Calculated properties

crystal; symmetry; case; method; remark; result; lab value
BiCl3; -; sheet; optB88-vdW; -; calculated VBM–CBM gap 3.39 eV; -
o-ZrRuP; -; (001) surface, slab thickness = 3.6 Å; DFT (PBEsol); -; density of electronic states g(E) within roughly 0.2 eV on either side of the Fermi level 0.668 states/eV per atom; -
NiP2SnSe6; C2; atomically thin sheet, 1-layer slab; DFT (PBEsol); doubtful; vacuum work function 4.96 eV; -
Li3PS2Se2; Fmm2; -; DFT (PBE); without LO-TO splitting; maximum zone-center phonon frequency (no LO-TO splitting) 505 1/cm; -
TiMo3C2N2; P3m1; -; DFT (PBEsol); -; E_form -0.54 eV/atom; -
orthorhombic tridymite (SiO2); C2221; (110) surface, 13.1 Å film; HSE06@PBE; -; calculated VBM–CBM gap 3.65 eV; bulk SiO2 (amorphous): band gap 8.8 eV (photoconductivity threshold taken as the gap)
Sb2Se3; Pnma; atomically thin sheet, 1-layer slab; PET-OMAD-S+D3(BJ) (machine-learned potential); -; cleavage energy E_cl 0.90 J m-2; -
ZnTe; -; (10-10) slab, ~7 Å thick, outermost Te replaced by Se; r2SCAN meta-GGA; -; EA 3.52 eV; -
Al3V3N8; Pm; neutral nitrogen monovacancy (v_N) (site 8 of 8), calculated in a cell of 28 atoms; DFT-LDA; -; "net spin magnetisation per cell 1 μB; highest spin moment of any atom 0.501 μB"; -
WMo; Imma; (010) surface, slab thickness = 8.9 Å; DFT (PBEsol); -; vacuum work function 4.86 eV; -
Ni; Fm-3m; (001) surface, 6.9 Å film; DFT-LDA; -; magnetic moment per atom 0.69 μ_B/atom; -
AgNO2; Imm2; sheet, 1 layer; HSE06@PBE; -; calculated VBM–CBM gap 2.58 eV; -
HfO2; P42/nmc; (100) surface, slab thickness = 3.6 Å; rev-vdW-DF2; doubtful: it includes the strain energy of another functional's geometry; γ_surf 1.20 J m-2; -
Nb4CN2; I-4m2; -; DFT (PBE); doubtful: it includes the strain energy of another functional's geometry; E_form -0.97 eV/atom; -
TaVH; Cm; (010) surface, slab thickness = 8.1 Å; DFT (PBE); doubtful: it includes the strain energy of another functional's geometry; γ_surf 2.66 J m-2; -
MgZnO2; -; (001) slab, around 9 Å thick, {100} surface in the parent cubic setting, substitutional Sn on the outermost Zn sites; PBEsol+D3(BJ); -; calculated minimum direct band gap 2.401 eV; -
zinc-blende AlN; -; neutral nitrogen self-interstitial (N_i), calculated in a cell of 54 atoms; r2SCAN meta-GGA; doubtful; net spin magnetisation per cell 1 μB; -
Cd2PCl; P3m1; (11-20) surface, slab thickness = 8.6 Å; HSE03; -; calculated VBM–CBM gap 1.46 eV; -
Mg3ZnSe3S; Cm; -; PET-OMAD-S (machine-learned potential); -; volume per atom 24.3 Å³ per atom; -
CdZn3S3Se; R3m; substitutional bismuth on the cadmium site (Bi_Cd), 1 of 4 replaced; SevenNet-l3i5 (machine-learned potential); -; substitutional energy 1.43 eV; -
PbSnSSe; R3m; (11-20) surface, slab thickness = 6.3 Å; DFT (PBEsol); -; EA 4.00 eV; -
brookite TiO2; -; -; DFT (PBEsol); -; E_form -3.10 eV/atom; formation enthalpy -941.8 kJ/mol (brookite, 298 K)
CsCaI2Br; Pmmm; neutral I-on-Br antisite, 30-atom cell, from the pure elements; DFT (PBEsol); -; ΔE_f 0.69 eV; -
Li4AgCl5; I4/mmm; (100) surface, slab thickness = 5.6 Å; HSE06 hybrid DFT; -; calculated VBM–CBM gap 2.77 eV; -
marcasite NaO2; -; (010) surface, slab thickness = 8.3 Å; r2SCAN meta-GGA; -; density of electronic states g(E) within roughly 0.2 eV on either side of the Fermi level 1.003 states/eV per atom; -
LaRu2Si2; I4/mmm; -; rev-vdW-DF2; -; density of electronic states g(E) within roughly 0.4 eV on either side of the Fermi level 0.469 states/eV per atom; -
Li3PS4; I-42m; neutral phosphorus antisite on the sulfur site (P_S), 32-site supercell, all Δμ = 0 relative to the elemental phases; SevenNet-l3i5 (machine-learned potential); -; ΔE_f 1.90 eV; -
PtNiSi2; Pm; neutral nickel monovacancy (V_Ni) (site 2 of 3), 24-site supercell, all Δμ = 0 relative to the elemental phases; DFT (PBEsol); -; ΔE_f 1.81 eV; -
W2TeSe3; P3m1; -; rev-vdW-DF2; -; volume per atom 21.8 Å³ per atom; -
Al2NP; R3m; (11-20) surface, 6.9 Å film; HSE06 hybrid DFT; -; E_vac − E_VBM 5.79 eV; -
SnGeTe2; P4/mmm; -; PET-MAD-S 1.6 (machine-learned potential); -; volume per atom 29.7 Å³ per atom; -
HfZrO4; Pc; -; SevenNet-l3i5 (machine-learned potential); -; volume per atom 11.6 Å³ per atom; -